Simulation summary

With HSE06, we obtain for ScGaO3 (C2/m) a theoretical minimum vertical gap between the valence and conduction bands of 5.31 eV and a theoretical band gap with SOC of 5.31 eV.

Calculations on KAgSn (Pnma) with r²SCAN+rVV10 yield a calculated density of 5.47 g/cc, an energy of cohesion of 2.65 eV atom⁻¹ and a density of states at the Fermi level of 0.185 per eV per atom.

With r²SCAN+rVV10, we obtain for a neutral lanthanum vacancy (V_La) in La4N2Se3 (C2/c, No. 15) a change in total cell magnetization due to one vacancy of 1 μ_B.

Calculations on the (1 3 0) face of hafnium titanium arsenide HfTi2As (Cmcm, No. 63) with r²SCAN yield an Ead of F using r²SCAN of -3.133 eV.

With r²SCAN, we obtain for HfZrC (Imma) a rigidity modulus of 77 GPa and a Young's modulus E of 196 GPa.

With DD-RSH-CAM with spin-orbit coupling, we obtain for the magnesium zinc oxide MgZnO2 (Pna2_1, No. 33) a theoretical DD-RSH-CAM direct–fundamental gap difference Eg,dir − Eg of 0.00 eV.

Calculations on a neutral oxygen vacancy (V_O) in pyrochlore In2Ge2O7 (under oxygen-rich conditions) with r²SCAN yield a formation enthalpy of 4.6 eV.

Calculations on N on S's site in CuCdGaS3 (Cm) with the study of a defect (r²SCAN, along one configuration coordinate) yield a FWHM of the defect emission band at 300 K of 0.16 eV.